Calculated properties

## low-density a-InGaZnO₄ (ρ = 5.24 g/cm³), Ga atom (bonded to 4 O; 2.78 Å from the defect) at an O vacancy holding one H (charge -1; as H on metal; the missing O was bonded to 2 In and 2 Zn; nearest metals In at 1.7 Å, Zn at 1.8 Å, In at 2.1 Å, Zn at 2.3 Å and Ga at 3.4 Å)
LAK on r2SCAN geometries results
remark: such values missed their lab check; a learned potential made the glass; it may ionize in a larger cell; metals trap two of the electrons, and in HSE06 such forms are almost never as stable as charge +1
C_Q(⁷¹Ga): 25.7 MHz